As measured, MnO (Fm-3m) has an ordered moment of 5 μB (for Mn, neutron diffraction). At the r²SCAN level, rock-salt MnO [Fm-3m] shows a largest site-resolved magnetic moment of 4.17 Bohr magnetons, a saturation magnetic polarisation Js of 0.00 T and an energy change from FM to the most stable non-FM ordering of -116.5 meV per magnetic atom. According to r²SCAN, Rb3CuCl5 [C2/c, #15] (remark: the magnetic order is undecided) has a largest site-resolved magnetic moment of 0.57 Bohr magnetons, a saturation magnetic polarisation Js of 0.04 T and an energy change from FM to the most stable non-FM ordering of 0.0 meV per magnetic atom. According to PBE+D3, AgSe2O5 [C2/c] has a crystal density of 4.12 g/cm^3. At the r2SCAN+U level, LiOsWO6 [P-421m, #113] shows a heat of formation of -1.86 eV/atom. At the r2SCAN+rVV10 level, SrYAuTe3 [Cmcm, #63] shows a G of 13 GPa and a Young modulus of 37 GPa. According to r²SCAN, TaFe3B2 [P6/mmm, #191] (treated as non-magnetic) has an average volume per atom of 9.8 Å³ per atom. According to r²SCAN, AgCdAs [F-43m, #216] has a crystal density of 7.42 g/cm^3, a cohesion energy of 2.31 eV/atom and an electronic density of states at the Fermi level N(EF) of 0.081 per eV per atom. According to r²SCAN, Sr2LuTaO6 [Fm-3m, #225] has an average volume per atom of 14.1 Å³ per atom. At the r²SCAN level, LiBeBN2 [I-4m2, #119] shows a heat of formation of -0.71 eV/atom. According to r²SCAN, Tm5Al2Si [I4/mcm, #140] has an average volume per atom of 23.9 Å³ per atom. According to PBE, BeNiAlN2 [R3m] has a G of 87 GPa and a Young modulus of 220 GPa. At the r2SCAN+rVV10 level, Zr(OH)2S [P4mm] shows a heat of formation of -1.75 eV/atom.